DFT results

## amorphous In-Ga-Zn oxide (In:Ga:Zn = 1:3:6), O atom (neighbours Zn at 1.82 Å (which has 3 O), Zn at 1.87 Å (3 O), Zn at 1.88 Å (4 O); 3.6 Å from the defect) at an O vacancy (charge +1; the missing O was bonded to 1 Ga and 3 Zn; nearest metals Zn at 1.7 Å, Zn at 1.9 Å, Zn at 2.2 Å, Zn at 2.9 Å and Ga at 2.9 Å)
r2SCAN meta-GGA results
remark: not checked against measurements; a learned potential made the glass; this form is never the stable one in HSE06
A_iso(¹⁷O): -21.4 MHz
principal value of A(¹⁷O) with the smallest magnitude: -14.5 MHz
¹⁷O hyperfine tensor eigenvalue of second-largest magnitude: -14.6 MHz
¹⁷O hyperfine principal value (largest in magnitude): -34.9 MHz

## gas-phase reaction NbOI3 → NbOI2 + I
a collision-limit estimate on r²SCAN-D4//PBE0-D3(BJ) results
remark: not checked against measurements
common logarithm of an upper bound on the high-pressure-limit rate constant in s⁻¹ at 200 °C: -15.8
common logarithm of an upper bound on the high-pressure-limit rate constant in s⁻¹ at 300 °C: -10.0
common logarithm of an upper bound on the high-pressure-limit rate constant in s⁻¹ at 400 °C: -5.9

## ZrSiO4 in I41/amd, Br on O's site, in the growth that favours it most, with chemical potentials relative to the elements of -1.41 eV for Br and -4.53 eV for O
r²SCAN with HSE06 band edges results
remark: not converged with the cell's size; not checked against measurements
energy of formation for net charge +1 with the electron chemical potential at the VBM: 0.19 eV
energy of formation for net charge 0 with the electron chemical potential at the VBM: 5.23 eV
energy of formation for net charge -1 with the electron chemical potential at the VBM: 9.91 eV
E_form (E_F at midgap): 3.41 eV

## CO(ads) on Si-terminated t-MoSi2(112) (O precoverage = 12.1 nm⁻²), lateral cell area: 1.24 nm²
RPBE//rev-vdW-DF2 results
remark: the same calculation in rev-vdW-DF2 missed its lab check on clean surfaces; the surface itself rearranges; the layer has a lower arrangement that the search missed; may include a further rebuilding of the surface
surface binding energy of the adsorbate, E_b (negative if bound): -0.35 eV
adsorption energy relative to that on the clean surface (positive = destabilized): -0.04 eV

## gas-phase reaction Fe(iPr-fmd)3 → Fe(iPr-fmd)2 + iPr-fmd, iPr-fmd: N,N'-diisopropylformamidinato
a collision-limit estimate on ωB97M-V//PBE0-D3(BJ) results
remark: not checked against measurements; a ground state's spin is unsure
common logarithm of an upper bound on the high-pressure-limit rate constant in s⁻¹ at 200 °C: 2.3
common logarithm of an upper bound on the high-pressure-limit rate constant in s⁻¹ at 300 °C: 5.8
common logarithm of an upper bound on the high-pressure-limit rate constant in s⁻¹ at 400 °C: 8.2

## (0001) surface of ruthenium carrying 1.0 Cl per nm² on the terrace, etch step *RuCl + *Cl → RuCl2(g) (the Ru is an adatom, and takes Cl from the terrace), A = 1.01 nm² per surface cell
r²SCAN+rVV10 results
Bader charge of the reacting Cl atom at the transition state: -0.51 e

## HCl adsorbed on amorphous Si2N2O with 1.7 NH2, 3.4 OH and 3.4 NH per nm², coverage 0.85 per nm², intact
r²SCAN+rVV10 results
remark: one small patch, and a learned potential made the glass; the surface is metastable, as it has a lower form; at best metastable, as a reacted form is lower in r2SCAN+rVV10
surface deformation energy: 0.18 eV
deformation energy of the adsorbate: 0.14 eV
interaction energy of the deformed adsorbate and surface: -0.91 eV
E_ads,nl (nonlocal dispersion part of the adsorption energy): -0.12 eV
adsorption ΔZPE: 0.05 eV
highest harmonic vibrational frequency of the adsorbate: 1728 cm⁻¹

## Br/Si(001)-(2×1), Br-covered everywhere but the reaction site, reaction SiH2Cl2(g) → SiH2Cl* + Cl* (dissociative adsorption) at the two atoms of one dimer (bare Si and bare Si), lateral cell area of 2.36 nm²
r²SCAN+rVV10 results
ΔE_ZPE of the intrinsic activation barrier (adsorbed state → TS): -0.02 eV
ZPE(TS) − ZPE(separated reactants): 0.00 eV
ZPE(adsorbed state before reaction) − ZPE(separated reactants): 0.02 eV
ΔZPE of reaction (separated reactants → product): 0.04 eV

## a free-standing (111) film of 5 cation layers cut from polar orthorhombic (Pca21) Hf0.5Zr0.5O2, polar axis c, Hf and Zr in alternate planes, with 1 HF taken up on each face per 45 Å² cell
r²SCAN+rVV10 results
remark: not checked against measurements
bulk-referenced out-of-plane strain between cation planes 1 and 2 (labeled from the face with positive bound polarization charge): -1.5 %
bulk-referenced out-of-plane strain between cation planes 2 and 3 (labeled from the face with positive bound polarization charge): 0.9 %
bulk-referenced out-of-plane strain between cation planes 3 and 4 (labeled from the face with positive bound polarization charge): 0.9 %
bulk-referenced out-of-plane strain between cation planes 4 and 5 (labeled from the face with positive bound polarization charge): 0.3 %

## hydrogenated amorphous silicon carbonitride (SiCN:H) with 21% H (modelled as Si46N32C26H28), reaction Si-H + H2O → Si-OH + H2 of one molecule with one Si-H bond, mean over 3 typical bonds
r²SCAN on r²SCAN+rVV10 geometries results
remark: the same calculation in r2SCAN+rVV10 missed its lab check on reaction energies; the glass is a bond-switching model; this glass's gap and easiest reactions may be those of defects; many such bonds gave no path
ΔE_rxn (vs. free molecule + empty glass, by-product removed to the gas phase, negative = favourable): -0.77 eV

## the gas-phase dissociative electron attachment e⁻ + AlBr3 → AlBr2 + Br⁻
CCSD(T)//ωB97X-D3(BJ) results
remark: not checked against measurements
thermochemical threshold at 0 K: 0.93 eV

## gas-phase reaction Hf(N(CH3)2)3Cp + SiH(NH2)3 → HfH(N(CH3)2)2Cp + Si(NH2)3(N(CH3)2), second reactant: a molecular model of a hydride on nitride; surface modeled: silicon nitride
transition-state theory with Eckart tunneling on r²SCAN-D4//ωB97X-D3(BJ) results
remark: not checked against measurements
log10 of the high-pressure-limit rate constant (cm³ molecule⁻¹ s⁻¹) at 100 °C: -23.2
log10 of the high-pressure-limit rate constant (cm³ molecule⁻¹ s⁻¹) at 200 °C: -22.1
log10 of the high-pressure-limit rate constant (cm³ molecule⁻¹ s⁻¹) at 300 °C: -21.3
log10 of the high-pressure-limit rate constant (cm³ molecule⁻¹ s⁻¹) at 400 °C: -20.8

## H–Na pair (neutral atoms, isolated), pair energy minus the sum of the isolated-atom energies, lowest state found
scalar-relativistic Hartree-Fock results
remark: not checked against measurements
E_int at R = 0.6 Å: 22.05 eV
E_int at R = 0.7 Å: 15.51 eV
E_int at R = 0.8 Å: 11.18 eV
E_int at R = 0.9 Å: 7.929 eV
E_int at R = 1 Å: 5.407 eV
E_int at R = 1.1 Å: 3.478 eV

## reaction HI* + Cl* → HCl* + I* on Rh(111)
optB88-vdW//rev-vdW-DF2 results
remark: not checked against measurements
reaction energy relative to isolated adsorbed species, without coadsorbate interactions: -0.49 eV

## Y-doped layered hexagonal Al0.83Sc0.17N (4.17% of cation sites, layers held flat), 0 GPa, Al38Sc8Y2N48 quasirandom supercell, single configuration
DFT-LDA results
remark: not checked against measurements
ΔE relative to wurtzite: 113.7 meV per formula unit

## amorphous InGaZnO4 of low density (4.75 g/cm³), O atom (bonded to 1 In, 1 Ga and 1 Zn; 3.08 Å from the defect) at an O vacancy holding one H (charge +1; as H on metal; the missing O was bonded to 2 In and 1 Ga; nearest metals Ga at 1.8 Å, In at 2.3 Å, In at 2.7 Å, Zn at 3.2 Å and In at 3.5 Å)
r2SCAN meta-GGA results
remark: such values missed their lab check; a learned potential made the glass
¹⁷O QCC (C_Q): 5.88 MHz
asymmetry parameter η of the electric field gradient tensor: 0.65

## copper (Cu) in Fm-3m, B-N pair (interstitial B and interstitial N), 108-atom host supercell
r2SCAN meta-GGA results
remark: not checked against measurements; the lone B has another site of nearly the same energy
binding energy of the lowest-energy configuration found (positive = attractive): 0.331 eV

## Si–Rh pair (neutral atoms, isolated), pair energy minus the sum of the isolated-atom energies, lowest state found
scalar-relativistic Hartree-Fock results
remark: not checked against measurements
E_int at R = 1.8 Å: 1.276 eV
E_int at R = 2 Å: 0.003 eV

## gaseous GeH(OMe), name: hydrido(methoxo)germanium
ωB97M-V without VV10//ωB97X-D3(BJ) results
molecular dipole moment: 0.84 D

## OH-terminated amorphous HfO2 (6.7 OH nm⁻²), reaction OH* + Hhfac → hfac* + H2O (Hhfac = hexafluoroacetylacetone (enol)), slab cell with a surface area of 1.19 nm²
r²SCAN+rVV10 results
remark: not checked against measurements; one patch of a glass that a learned potential made; other bonds change too
reaction energy with the products still adsorbed, referenced to the separated reactants: -2.20 eV
overall reaction energy, separated reactants to separated products: -0.23 eV
product desorption energy: 1.97 eV

## Zn–Au pair (neutral atoms, isolated), for the lowest-energy unrestricted determinant found
scalar-relativistic r²SCAN results
net number of unpaired spins at a separation of 1.4 Å: 1
net number of unpaired spins at a separation of 1.5 Å: 1
net number of unpaired spins at a separation of 1.6 Å: 1
net number of unpaired spins at a separation of 1.8 Å: 1
net number of unpaired spins at a separation of 2 Å: 1
net number of unpaired spins at a separation of 2.2 Å: 1

## gaseous Ir(O2CH)2, name: bis(formato)iridium
PBE0-D3(BJ)//ωB97X-D3(BJ) results
remark: not checked against measurements; a ground state's spin is unsure
adiabatic electron affinity: 1.42 eV
vertical detachment energy (VDE) of the anion: 1.57 eV

## gas-phase ion-pair formation e⁻ + RhCp(C2H4)(CO) → Rh(C2H4)(CO)⁺ + Cp⁻ + e⁻
B2GP-PLYP-D3(BJ)//ωB97X-D3(BJ) results
remark: not checked against measurements; a ground state's spin is unsure
thermochemical threshold at 0 K: 9.45 eV

## bulk Cu2O in Pn-3m, etch reaction 1/2 Cu2O(s) + CH3OH(g) → Cu(OCH3)(g) + 0.5 H2O(g)
RPBE//r²SCAN+rVV10 results
remark: only r2SCAN+rVV10 has a lab check's verdict
overall reaction energy per removed atom: 2.14 eV

## Al dopant on the Hf site at the 180° (010) domain wall in orthorhombic Pca2_1 HfO2, with the tetragonal pattern reversed and the polar layers in register, which is locally Pbca, at +1% biaxial strain across the polar axis, charge -1, defect at (0, 0, 0) of the non-polar parent's cell, one defect per 53 Å² of wall, wall moving with oxygen crossing the cation plane
LDA on r²SCAN+rVV10 geometries results
remark: not checked against measurements
pristine-wall migration barrier for the same area of wall: 0.855 eV

## gas-phase reaction Mo(NEt2)4 → MoH(NEt2)3 + EtN=CHMe
PBE0-D3(BJ) results
absolute value of the TS imaginary frequency: 609 cm⁻¹
transition-state C-H bond length (bond being broken): 1.691 angstrom
transition-state Mo-N bond length (bond being broken): 1.956 angstrom
transition-state Mo-H bond length (bond being formed): 1.717 angstrom

## gaseous WOCl4(PMe3)⁺, doublet, in loosely held pieces, cation of: tetrachlorooxo(trimethylphosphine)tungsten
ωB97X-D3(BJ) results
W–O interatomic distance: 1.659 angstrom
shortest tungsten–chlorine distance: 2.241 angstrom
W–P interatomic distance: 4.170 angstrom

## amorphous Al2O3 with a surface OH density of 7.2 nm⁻², surface Al atom (bonded to 2 O, and to 2 F of the adsorbate; 0.5 Å below the adsorbate-free surface's top heavy atom) beside reacted F2 (split into 2 × F (on Al)), adsorbed at an areal density of 0.90/nm²
HSE06 ΔSCF on r²SCAN+rVV10 geometries results
remark: its lab check passed, but had no case like this; one small patch, and a learned potential made the glass; the surface is metastable, as it has a lower form; its calibration, in a metal, may not carry over; other products may be lower
Al 2p3/2 core-electron binding energy (CEBE) from the adsorbate-free substrate's vacuum level on a scale anchored to one measured line: 80.12 eV

## lone Ir adatom on a suspended 1T-PtSe2 sheet, one layer thick, with a single Pt vacancy
r²SCAN+rVV10 results
remark: not checked against measurements; a trap on the path costs more to leave; from below, a trap on the path costs more to leave; the highest hop lies on one face, not in the crossing; leaving the opening costs more
E_b(top→bottom) through the sheet, referenced to the landing site: 0.09 eV
through-sheet diffusion barrier from below, starting at the landing site: 1.87 eV

## one H atom captured in an O vacancy in a-InGaZnO_x (In:Ga:Zn = 1:3:2), defect charge 0, H lying 2.50 Å from the closest O and bound to Zn at 1.65 and 1.82 Å and to In at 2.43 Å
r2SCAN meta-GGA results
remark: a learned potential made the glass
q_Bader(H): -0.46 e

## H/Si0.5Ge0.5(100)-(2×1) with two H per dimer, one on each atom, C atom (in C2H5O; bonded to 3 H and C) of reacted MeCHO (turned into C2H5O (with H from the slab, on Si)), adsorbed at an areal density of 0.82/nm²
r²SCAN ΔSCF on r²SCAN+rVV10 geometries results
remark: one random arrangement of the alloy; other products may be lower
C 1s core-electron binding energy (CEBE) from the adsorbate-free substrate's vacuum level on a scale anchored to one measured line: 289.64 eV

## H-covered Ge(001)-2×1, reaction H* + H* → H2(g) (recombinative desorption) with one atom from each of two neighbouring top atoms that aren't dimerised (GeH-H and SnH-H), lateral cell area of 2.56 nm²
r²SCAN+rVV10 results
zero-point correction to the activation barrier: -0.06 eV
zero-point energy correction to the reaction energy to the separated products: -0.11 eV